First-principles data

Hf3Cu2In3 (P-62m) was studied in r²SCAN, where its orbital-resolved DOS at EF for Hf 5d (eV⁻¹ per Hf atom) equals 1.17, its orbital-resolved DOS at EF for Cu 3d (eV⁻¹ per Cu atom) equals 0.21, its orbital-resolved DOS at EF for In 5s (eV⁻¹ per In atom) equals 0.008 and its orbital-resolved DOS at EF for In 5p (eV⁻¹ per In atom) equals 0.16.
YMoGe3 (P63/mmc) was studied in r²SCAN, where its Ge 4p electron count per atom (filled states) equals 2.8 and its DOS-weighted average of E − EF over occupied Ge 4p states equals -3.88 eV.
Within r2SCAN+rVV10, C14H34N4O4 (P-1) is found to have a formation energy relative to the convex hull of 57 meV atom⁻¹, a cohesive energy of 4.25 eV/atom and a density of 1.27 g/cm3.
Within r²SCAN, TaPd9Zn2 (P4/mmm) is found to have a calculated band gap Eg of 0.00 eV.
Ba3Pd6In5 (Immm) was studied in r²SCAN, where its density of states at the Fermi energy equals 0.48 per eV per atom.
Within r²SCAN, AgZn8Ga2 (C2/m) is found to have a Ga 4p electron count per atom (filled states) of 3.0 and a DOS-weighted average of E − EF over occupied Ga 4p states of -4.11 eV.
Within r²SCAN, Cs3SrNp2O9 (P-3m1) is found to have a magnitude of the spin contribution to the neptunium magnetic moment in the presence of SOC of 0.47 Bohr magnetons.
Within r²SCAN, YMgZnAl (F-43m) is found to have an interband part of Im ε(ω) at a photon energy of 3 eV of 19 and an interband part of Im ε(ω) at a photon energy of 5 eV of 4.7.
LaNiZnAl (R3m) was studied in r²SCAN, where its Ni NQCC (absolute value) equals 30.9 MHz, its highest Ni NQR frequency equals 15.4 MHz, its Vzz(Zn) equals 5.89 ×10²¹ V/m², its ηQ(Zn) equals 0.00, its Zn NQCC (absolute value) equals 17.4 MHz and its highest Zn NQR frequency equals 5.21 MHz.
Within r2SCAN shifted to the HSE06 gap, Rb2SrPuO6 (Fm-3m) is found to have a 589 nm absorption coefficient due to k-conserving transitions of 0.00 per μm and a limiting efficiency of a 0.5-micrometre-thick solar cell based on the direct absorption spectrum of 2.4 %.
Within r²SCAN, FeCoGaSi (F-43m) is found to have an absorption cross section per particle volume (C_abs/V) for a small sphere immersed in water, 400 to 700 nm of 17 μm²/μm³ and an absorption cross section per particle volume (C_abs/V) for a small sphere immersed in water, 700 to 1350 nm of 4.8 μm²/μm³.
Within r²SCAN, Fr2SrNb2O7 (C2/m) is found to have a formation energy relative to the convex hull of 9 meV atom⁻¹, a density of 6.73 g/cm3 and an E_form (SOC) of -2.801 eV/atom.
Within r2SCAN+rVV10, Li2PaTe3 (C2/m) is found to have a total magnetic moment per atom of 0.00 μB per atom.
Bi4Te3 (R-3m) was studied in r2SCAN+rVV10, where its interband part of Im ε(ω) at a photon energy of 0.5 eV equals 28, its interband part of Im ε(ω) at a photon energy of 0.75 eV equals 24, its interband part of Im ε(ω) at a photon energy of 1 eV equals 25, its interband part of Im ε(ω) at a photon energy of 1.25 eV equals 26, its interband part of Im ε(ω) at a photon energy of 1.5 eV equals 31 and its interband part of Im ε(ω) at a photon energy of 2 eV equals 51.
Within r²SCAN, Ni2Pt2Cu3 (C2/m) is found to have a Ni 3d electron count per atom (filled states) of 8.8, a DOS-weighted average of E − EF over occupied Ni 3d states of -1.88 eV, a Pt 5d electron count per atom (filled states) of 9.2, a DOS-weighted average of E − EF over occupied Pt 5d states of -3.51 eV, a Cu 3d electron count per atom (filled states) of 9.7 and a DOS-weighted average of E − EF over occupied Cu 3d states of -2.66 eV.
NaYIn4S8 (R3m) was studied in r²SCAN, where its distance between the nearest indium and sulfur atoms equals 2.52 angstrom, its distance between the nearest sodium and sulfur atoms equals 2.57 angstrom and its distance between the nearest yttrium and sulfur atoms equals 2.67 angstrom.
Within r2SCAN+U, FeWO4 (Cmmm) is found to have a magnitude of the spin contribution to the iron magnetic moment in the presence of SOC of 4.00 Bohr magnetons and a magnitude of the spin contribution to the tungsten magnetic moment in the presence of SOC of 0.45 Bohr magnetons.
Within r2SCAN+rVV10 shifted to the HSE06 gap, CsPbErCl6 (P312) (remark: 4f levels left out) is found to have an energy at which direct absorption first reaches 1 per micrometre of 5.69 eV, a calculated onset–gap separation (E_onset − E_gap) of 0.14 eV, an energy at which direct absorption first reaches 10 per micrometre of 5.72 eV, a 589 nm absorption coefficient due to k-conserving transitions of 0.00 per μm and a limiting efficiency of a 0.5-micrometre-thick solar cell based on the direct absorption spectrum of 0.0 %.
La2Bi2Ti3O12 (I4/mmm) was studied in r²SCAN, where its distance between the nearest titanium and oxygen atoms equals 1.77 angstrom, its distance between the nearest bismuth and oxygen atoms equals 2.29 angstrom and its distance between the nearest lanthanum and oxygen atoms equals 2.53 angstrom.
CsHf2(AsO4)3 (R-3c) was studied in r²SCAN, where its Pugh's ratio B/G equals 2.12, its speed of sound (longitudinal) equals 5.46 km/s, its transverse acoustic velocity equals 2.94 km/s, its Debye velocity equals 3.28 km/s, its θD equals 386 K and its lower limit of lattice thermal conductivity equals 0.98 W/m-K.
YInMo2O8 (P-3m1) was studied in HSE, where its calculated minimum direct band gap equals 4.01 eV and its calculated fundamental gap including spin–orbit effects equals 4.00 eV.
Within HSE, KSn(C2O4)F (P21/c) is found to have a calculated minimum direct band gap of 3.82 eV, a calculated fundamental gap including spin–orbit effects of 3.68 eV and a calculated SOC-corrected minimum direct gap of 3.81 eV.
Within r²SCAN, Ca4RhIn (C2/c) is found to have a volume of 29.7 Å³/atom.
Within r²SCAN, ScZrPd2Zn2 (P-3m1) is found to have a hyperbolic spectral bandwidth Δ(ħω) of 0.00 eV and a mean imaginary dielectric constant ε₂ due to interband transitions at wavelengths of 800 to 2500 nm of 44.